Calculated properties

RuFeTe4 (P2/m), +2% uniaxial strain along [010]; PBEsol; energy difference ΔE with respect to the unstrained lattice 4.409 meV atom⁻¹; uniaxial stress (tension positive) 3.312 GPa